| Formula | Case | Functional | Remark | E(σ_max) for electron-impact ionization [eV] |
|---|---|---|---|---|
| gaseous In(O)H | name: hydridooxoindium | binary-encounter-Bethe (BEB) theory on G0W0 levels//ωB97X-D3(BJ) | not checked against measurements | 81 |
| gaseous Si(GeH3)F3 | name: trifluoro(germyl)silane | binary-encounter-Bethe (BEB) theory on G0W0 levels//ωB97X-D3(BJ) | not checked against measurements | 87 |
| gaseous SiBr(NMe2)3 | name: bromotris(dimethylamino)silane | binary-encounter-Bethe (BEB) theory on G0W0 levels//ωB97X-D3(BJ) | not checked against measurements | 70 |
| gaseous AsO(OH)2 | name: dihydroxooxoarsenic | binary-encounter-Bethe (BEB) theory on G0W0 levels//ωB97X-D3(BJ) | not checked against measurements | 88 |
| gaseous Bi(NMe2)3 | name: tris(dimethylamido)bismuth | binary-encounter-Bethe (BEB) theory on G0W0 levels//ωB97X-D3(BJ) | not checked against measurements | 70 |
| gaseous SiMe3(OiPr) | name: isopropoxytrimethylsilane | binary-encounter-Bethe (BEB) theory on G0W0 levels//ωB97X-D3(BJ) | not checked against measurements | 74 |
| gaseous In(CF3)3 | name: tris(trifluoromethyl)indium | binary-encounter-Bethe (BEB) theory on Hartree-Fock orbitals with an ωB97M-V threshold | not checked against measurements; its ionization threshold is unsure | 124 |
| gaseous Al(OMe)3 | name: trimethoxoaluminium | binary-encounter-Bethe (BEB) theory on G0W0 levels//ωB97X-D3(BJ) | not checked against measurements | 81 |
| gaseous SnOI2 | name: diiodooxotin | binary-encounter-Bethe (BEB) theory on G0W0 levels//ωB97X-D3(BJ) | not checked against measurements | 60 |
| gaseous CCl2I | name: dichloroiodomethyl radical | binary-encounter-Bethe (BEB) theory on G0W0 levels//ωB97X-D3(BJ) | not checked against measurements | 64 |
| gaseous Si(NCO)3 | name: tris(isocyanato)silicon | binary-encounter-Bethe (BEB) theory on G0W0 levels//ωB97X-D3(BJ) | not checked against measurements | 89 |
| gaseous SbOBr2 | name: dibromooxoantimony | binary-encounter-Bethe (BEB) theory on G0W0 levels//ωB97X-D3(BJ) | not checked against measurements | 64 |
| gaseous SiF(OSiH3) | name: fluoro(siloxo)silicon | binary-encounter-Bethe (BEB) theory on G0W0 levels//ωB97X-D3(BJ) | not checked against measurements | 78 |
| gaseous GeHBr | name: bromogermylene | binary-encounter-Bethe (BEB) theory on G0W0 levels//ωB97X-D3(BJ) | not checked against measurements | 55 |
| gaseous SiBr3 | name: tribromosilyl radical | binary-encounter-Bethe (BEB) theory on G0W0 levels//ωB97X-D3(BJ) | not checked against measurements | 60 |
| gaseous SnMeCl2 | name: dichloro(methyl)tin | binary-encounter-Bethe (BEB) theory on G0W0 levels//ωB97X-D3(BJ) | not checked against measurements | 64 |
| gaseous SnCl3(OEt) | name: trichloro(ethoxo)tin | binary-encounter-Bethe (BEB) theory on G0W0 levels//ωB97X-D3(BJ) | not checked against measurements | 72 |
| gaseous B(SMe)3 | name: tris(methanethiolato)borane | binary-encounter-Bethe (BEB) theory on G0W0 levels//ωB97X-D3(BJ) | not checked against measurements | 64 |
| gaseous PbI3 | name: lead triiodide | binary-encounter-Bethe (BEB) theory on G0W0 levels//ωB97X-D3(BJ) | not checked against measurements; too low, as an outer core shell is left out | 50 |
| gaseous SiCl3(NHMe) | name: trichloro(methylamino)silane | binary-encounter-Bethe (BEB) theory on G0W0 levels//ωB97X-D3(BJ) | not checked against measurements | 71 |
| gaseous Zn(SiH3) | name: (silyl)zinc | binary-encounter-Bethe (BEB) theory on G0W0 levels//ωB97X-D3(BJ) | not checked against measurements | 59 |
| gaseous BBr3(thf) | name: tribromo(tetrahydrofuran)boron | binary-encounter-Bethe (BEB) theory on G0W0 levels//ωB97X-D3(BJ) | not checked against measurements | 67 |
| gaseous CdO | name: cadmium monoxide | binary-encounter-Bethe (BEB) theory on G0W0 levels//ωB97X-D3(BJ) | not checked against measurements; spin-contaminated | 88 |
| gaseous BCl3(OH2) | name: aquatrichloroboron | binary-encounter-Bethe (BEB) theory on G0W0 levels//ωB97X-D3(BJ) | not checked against measurements | 71 |
| gaseous SiF3(acac) | name: (acetylacetonato)trifluorosilane | binary-encounter-Bethe (BEB) theory on G0W0 levels//ωB97X-D3(BJ) | not checked against measurements | 93 |
| gaseous C5Me5H | name: pentamethylcyclopentadiene | binary-encounter-Bethe (BEB) theory on G0W0 levels//ωB97X-D3(BJ) | not checked against measurements | 71 |
| gaseous GeH3(OtBu) | name: (tert-butoxy)germane | binary-encounter-Bethe (BEB) theory on G0W0 levels//ωB97X-D3(BJ) | not checked against measurements | 73 |
| gaseous GeHI3 | name: triiodogermane | binary-encounter-Bethe (BEB) theory on G0W0 levels//ωB97X-D3(BJ) | not checked against measurements | 53 |
| gaseous GaCl2(iPr-amd) | name: dichloro(N,N'-diisopropylacetamidinato)gallium | binary-encounter-Bethe (BEB) theory on Hartree-Fock orbitals with an ωB97M-V threshold | not checked against measurements | 78 |
| gaseous SnHEt | name: ethylhydridotin | binary-encounter-Bethe (BEB) theory on G0W0 levels//ωB97X-D3(BJ) | not checked against measurements | 60 |
| gaseous As(iPr)Cl2 | name: dichloro(isopropyl)arsine | binary-encounter-Bethe (BEB) theory on G0W0 levels//ωB97X-D3(BJ) | not checked against measurements | 68 |
| gaseous InMeBr2 | name: dibromo(methyl)indium | binary-encounter-Bethe (BEB) theory on G0W0 levels//ωB97X-D3(BJ) | not checked against measurements | 66 |